DFT results

| formula | space group | case | theory | result | observed |
|---|---|---|---|---|---|
| rhombohedral TaNbVC2 | R3m, No. 160 | [0001] axis strained uniaxially by +1.5% | r2SCAN | lattice constant a 3.081 Å; unit-cell edge length c 21.98 Å; ρ_calc 9.614 g/cm^3; average nearest-neighbor distance 2.147 Å; shortest center-to-vertex distance in the Ta coordination polyhedron 2.148 Å; longest Ta–neighbour distance in the first coordination sphere 2.148 Å | - |
| monoclinic WSTe | Pm, No. 6 | under biaxial strain of +2% in the (001) plane | rev-vdW-DF2 | lattice constant a 5.881 Å; b-axis length 3.414 Å; unit-cell edge length c 13.49 Å; ρ_calc 8.424 g/cm^3; average nearest-neighbor distance 2.534 Å; shortest center-to-vertex distance in the Te coordination polyhedron 2.719 Å | - |
| Li2CdZnP2 | R3m | +1% biaxial strain in the (0001) plane | PBEsol | lattice constant a 4.186 Å; unit-cell edge length c 20.26 Å; ρ_calc 4.110 g/cm^3; average nearest-neighbor distance 2.491 Å; shortest center-to-vertex distance in the P coordination polyhedron 2.431 Å; longest P–neighbour distance in the first coordination sphere 2.671 Å | - |
| tetragonal CdSnZnO3 | P4mm, No. 99 | - | PBE+D3(BJ) | lattice constant a 3.971 Å; unit-cell edge length c 10.84 Å; ρ_calc 6.694 g/cm^3; average nearest-neighbor distance 2.134 Å | - |
| tetragonal Ag2AlInTe4 | I-4, No. 82 | under biaxial strain of +0.8% in the (001) plane | r2SCAN | lattice constant a 6.493 Å; unit-cell edge length c 12.33 Å; ρ_calc 5.544 g/cm^3; average nearest-neighbor distance 2.703 Å; shortest center-to-vertex distance in the Al coordination polyhedron 2.639 Å; longest Al–neighbour distance in the first coordination sphere 2.639 Å | - |
| monoclinic CsNi2O3 | C2/m, No. 12 | - | PBE+U | lattice constant a 10.43 Å; b-axis length 6.148 Å; unit-cell edge length c 7.518 Å; β angle of the conventional unit cell 118.4 ° | - |
| orthorhombic KAuFeF5 | Imma, No. 74 | - | PBE+U | lattice constant a 5.941 Å; b-axis length 7.635 Å; unit-cell edge length c 12.36 Å | - |
| cubic BaZrO3 | - | - | PBE | lattice constant a 4.224 Å; ρ_calc 6.092 g/cm^3; average nearest-neighbor distance 2.287 Å; shortest center-to-vertex distance in the Zr coordination polyhedron 2.112 Å; longest Zr–neighbour distance in the first coordination sphere 2.112 Å | a = 4.193 Å (cubic perovskite), density = 6.232 g/cm³ (perovskite type, X-ray cell volume) |
| monoclinic TlCrOF3 | P21, No. 4 | - | PBE+U | lattice constant a 5.214 Å; b-axis length 5.212 Å; unit-cell edge length c 6.808 Å; β angle of the conventional unit cell 90.40 ° | - |
| monoclinic Li2CoMnO4 | P2/c, No. 13 | - | PBE+U | lattice constant a 5.108 Å; b-axis length 5.957 Å; unit-cell edge length c 5.037 Å; β angle of the conventional unit cell 109.1 ° | - |
| Cu3Au-type Pt3Sn | - | under an applied pressure of 6 GPa | PBE | lattice constant a 4.023 Å; ρ_calc 17.96 g/cm^3; average nearest-neighbor distance 2.845 Å; shortest center-to-vertex distance in the Pt coordination polyhedron 2.845 Å; longest Pt–neighbour distance in the first coordination sphere 2.845 Å; volume change -2.760 % | Pt3Sn (cP4, Pm-3m) at ambient pressure: a = 3.99 Å |
| hexagonal HCdOCl | P63mc, No. 186 | [11-20] axis strained uniaxially by -1.2% | PBE | lattice constant a 3.733 Å; unit-cell edge length c 10.73 Å; ρ_calc 4.264 g/cm^3; average nearest-neighbor distance 1.746 Å; shortest center-to-vertex distance in the Cl coordination polyhedron 2.721 Å; longest Cl–neighbour distance in the first coordination sphere 2.841 Å | unstrained HCdOCl (HCdOCl type (C27), P63mc): a = 3.66 Å |
| orthorhombic YSc3InN5 | Imm2, No. 44 | under an applied pressure of 5 GPa | r2SCAN | lattice constant a 3.246 Å; b-axis length 4.615 Å; unit-cell edge length c 16.13 Å; ρ_calc 5.615 g/cm^3; average nearest-neighbor distance 2.252 Å; shortest center-to-vertex distance in the N coordination polyhedron 2.198 Å | - |
| orthorhombic Li2Cu2NCl | Immm, No. 71 | - | PBEsol | lattice constant a 3.985 Å; b-axis length 8.356 Å; unit-cell edge length c 11.42 Å; ρ_calc 3.325 g/cm^3; average nearest-neighbor distance 1.933 Å; shortest center-to-vertex distance in the Li coordination polyhedron 1.992 Å | - |
| trigonal SnSi4C5 | P3m1, No. 156 | - | PBEsol | lattice constant a 3.175 Å; unit-cell edge length c 13.06 Å; ρ_calc 4.239 g/cm^3; average nearest-neighbor distance 1.901 Å | - |
| monoclinic In6PAs4Sb | Pm, No. 6 | under biaxial strain of +1% in the (001) plane | r2SCAN | lattice constant a 7.611 Å; b-axis length 4.392 Å; unit-cell edge length c 10.60 Å; ρ_calc 5.351 g/cm^3; average nearest-neighbor distance 2.640 Å; shortest center-to-vertex distance in the As coordination polyhedron 2.626 Å | - |